Calculated properties

Task: estimate the HSE06+D3(BJ) result for 1T-NbSe2 (remark: without LO-TO splitting).
Answer: highest zone-center phonon 336 cm-1

Task: estimate the HSE06 result for Ta5Rh (No. 123) (-2% equibiaxial strain in (001)).
Answer: density of states within about 0.2 eV of the Fermi level 0.605 states/eV per atom and mean in-plane stress, positive in tension -6.185 GPa

Task: estimate the MACE-MPA-0 (machine-learned potential) result for AgSO4 (No. 2).
Answer: lowest optical phonon at the zone centre (negative if imaginary) 58.73 cm⁻¹

Task: estimate the r²SCAN result for WTaSi2 (P-6m2).
Answer: density of states within about 0.2 eV of the Fermi level 0.482 states/eV per atom, mean Fermi velocity 4.868 10⁵ m/s, Drude plasma energy (mean over directions) 5.055 eV, Drude plasma energy (in the basal plane) 5.211 eV, Drude plasma energy (along c) 4.727 eV and resistivity times mean free path, ρλ (mean over directions) 11.70 10⁻¹⁶ Ω m²

Q: What does HSE06 give for zinc-blende CdSe (F-43m) (-1.5% biaxial strain in the (111) plane)?
A: The theoretical band gap is 1.49 eV.
Experiment gives unstrained CdSe (zincblende, F-43m) a band gap of 1.7 eV (300 K).

Q: What does r²SCAN give for Zr2TiAg (No. 123) (lattice fixed to that of Zr2TiCu) (remark: without LO-TO splitting)?
A: The highest zone-center phonon is 283 cm-1.

Task: estimate the SOGGA result for Y2O2ClBr (P4mm).
Answer: formation energy -3.09 eV/atom

Q: What does vdW-DF2 give for Ag2Sn3 (No. 164)?
A: The bulk modulus is 32 GPa.

Q: What does HSE06 give for ordered Sc0.25In0.5Al0.25N (No. 166)?
A: The theoretical smallest direct gap is 2.919 eV.

Task: estimate the r²SCAN result for Cs5AgCl4 (No. 139) (uniaxial [001] strain of -1.6%).
Answer: theoretical band gap 1.67 eV

Task: estimate the PBEsol result for Ga3AsSb2 (No. 156) (remark: without LO-TO splitting).
Answer: highest zone-center phonon 247 cm-1

Task: estimate the r²SCAN result for ZrSiC2 (No. 156) (external pressure of 7.5 GPa).
Answer: change in volume -4.118 %